A C atom (in C4H10AlO; bonded to H, O and 2 C) of the adsorbed product of the step AlMe2(OiPr) → AlMe(OiPr)* + Me* on bare Ir(111) (coverage 0.98 per nm²) was studied in PBEsol ΔSCF on r2SCAN+rVV10 geometries (remark: its lab check passed, but had no case like this; the product may have lower forms), where its core-level C 1s binding energy (from the Fermi level, calibrated to one measured line) equals 285.67 eV.

Within binary-encounter-Bethe (BEB) theory on G0W0 levels//ωB97X-D3(BJ), gaseous Ni(CO)2(NCMe) (name: (acetonitrile)dicarbonylnickel) (remark: not checked against measurements) is found to have a total electron-impact ionization cross section at 10 eV of 0.417 Å², a total electron-impact ionization cross section at 12 eV of 0.942 Å², a total electron-impact ionization cross section at 15 eV of 1.97 Å², a total electron-impact ionization cross section at 20 eV of 4.81 Å², a total electron-impact ionization cross section at 30 eV of 9.70 Å² and a total electron-impact ionization cross section at 50 eV of 14.5 Å².

Within LAK on r2SCAN geometries, an O atom (bonded to 2 Ga and 1 Zn; 2.71 Å from the defect) at an O vacancy (charge +2; the missing O was bonded to 2 Ga and 1 Zn; nearest metals Ga at 2.0 Å, Zn at 2.1 Å, Zn at 2.7 Å, Ga at 3.2 Å and Ga at 3.2 Å) in non-crystalline In–Ga–Zn oxide with [In]:[Ga]:[Zn] = 2:3:1 (remark: such values missed their lab check; a learned potential made the glass; includes a lasting rearrangement of the glass) is found to have a quadrupole coupling C_Q of ¹⁷O of 4.53 MHz.

Within ωB97X-D3(BJ), the gas-phase abstraction Rh(C2H4)2(acac) + Cl → Rh(CH3C(O)CHC(CH2)O)(C2H4)2 + HCl (acac: acetylacetonate) is found to have a C-H distance (reacting bond in the first reactant) of 1.10 Å, a C-H Mayer bond order (reacting bond in the first reactant) of 0.96, a Hirshfeld charge on the Rh in the first reactant of 0.36 e and a Hirshfeld charge on the C at the reaction site in the first reactant of -0.12 e.

Within r2SCAN+rVV10, an unsupported 8-cation-layer (011) slab cleaved from ferroelectric o-HfO2 (Pca21) (c as the polar axis, negative surface decorated with H⁺ and positive surface with OH⁻, 3 of each per 1×2 cell of area 74 Å²) (remark: not checked against measurements; it may have no barrier to the lower form; sensitive to the arrangement of H; only metastable; the k-mesh can miss a band edge) is found to have an electron affinity (from the bulk band edge, polarization's positive face) of 1.89 eV and an electron affinity (from the bulk band edge, polarization's negative face) of 1.73 eV.

Within r2SCAN+rVV10, a freestanding (001)-oriented monoclinic ZrO2 (P21/c) thin film with a thickness of 6 cation layers (2×1 supercell, non-passivated, 2 Lu_Zr and 1 V_O in each 54 Å² cell, dopants placed in the interior (middle) layers) (remark: not checked against measurements; the doped film is only metastable) is found to have a mean effective coordination number of Lu of 6.4, a mean bond length of Lu of 2.220 Å, a mean Bader charge of Lu of 2.12 e, a shortest distance from Lu to Lu of 4.89 Å, a shortest distance from Lu to O vacancy of 2.15 Å and a mean change in the bond vectors far from the dopants of 0.14 Å.

SiH2I on Ru/Si-terminated CsCl-type RuSi(110) precovered with 7.2 Cl atoms per square nanometre (simulation cell of 0.97 nm² in the surface plane) was studied in r2SCAN+rVV10//rev-vdW-DF2 (remark: the same calculation in rev-vdW-DF2 missed its lab check on clean surfaces; the surface itself rearranges; the layer rearranges into a higher form than its reference, and a lower one may exist), where its formation energy (against SiH4(g), HI(g) and H2(g)) equals -1.54 eV and its change in adsorption energy from the clean surface (positive if weaker) equals 0.88 eV.

Within TASK on r2SCAN+rVV10 geometries, a shorted capacitor of tetragonal (P4mm) PbZr0.5Ti0.5O3 (001) between Rh(001) electrodes (17 cation planes thick, ending in PbO, ordered alloy, fcc Rh strained to fit the film, single domain) (remark: the same calculation in r2SCAN+rVV10 missed its lab check; the electrode is strained by up to 6.0%; an interface reacted; includes any change in the interface's bonding) is found to have a change in the electron barrier on polarization switching (pointing away from the electrode minus toward it) of -0.06 eV.

A P-on-In antisite defect adjacent to C incorporated on the P sublattice (P_In–C_P) in cubic InP in F-43m (charge -1, C3v symmetry, local vibrational mode: the 4th highest of 6, in a phonon gap) was studied in r²SCAN, where its share of the mode's kinetic energy (on the defect's P) equals 0.26, its share of the mode's kinetic energy (on a P 2.69 Å from the defect's P, the highest in share of 3 such) equals 0.16, its share of the mode's kinetic energy (on a P 2.69 Å from the defect's P, the 2nd highest in share of 3 such) equals 0.15, its share of the mode's kinetic energy (on a P 2.69 Å from the defect's P, the 3rd highest in share of 3 such) equals 0.15, its share of the mode's kinetic energy (on the defect's C) equals 0.05 and its share of the mode's kinetic energy (on an In 2.34 Å from the defect's C, the highest in share of 3 such) equals 0.03.

Within PBE0-D3(BJ) on r2SCAN+rVV10 geometries, the reaction Ge-O + NH3 → Ge-NH2 + H-O of one molecule with one Ge-O bond in non-crystalline GeO2 (at a typical bond (1.76 Å): attacked Ge neighbours O 1.74, O 1.75, O 1.76, O 1.77 Å, leaving O to 2 Ge at 126° to the bond) (remark: barely checked against measurements; a learned potential made the glass; other bonds change too; probably about 0.2 eV too low, to judge by coupled cluster on molecules; the highest of 2 saddles; includes the molecule's move from another atom, where it may react more easily; the attacked bond doesn't fully break; a higher saddle may lie on the way) is found to have an activation barrier (from the molecule's lowest state beside the bond) of 1.84 eV.

Within LAK on r2SCAN geometries, an O atom (bonded to 1 Ga and 2 Zn; 2.81 Å from the defect) at interstitial H (charge -1; as a hydroxyl; nearest metals Zn at 2.4 Å, Zn at 2.4 Å, Zn at 2.5 Å, Zn at 2.6 Å and Ga at 2.7 Å) in amorphous gallium zinc oxide with an atomic Ga:Zn ratio of 1:1 (remark: such values missed their lab check; a learned potential made the glass; metals trap two of the electrons; includes a lasting rearrangement of the glass) is found to have a quadrupole coupling C_Q of ¹⁷O of 4.61 MHz.

Within rev-vdW-DF2, CH3NC(CH3)NCH2 adsorbed on Co/Si-terminated CoSi2(110) (remark: this method missed its lab check) is found to have an adsorption energy (negative if bound) of -3.37 eV and a formation energy (against CH4(g), NH3(g) and H2(g)) of 2.77 eV.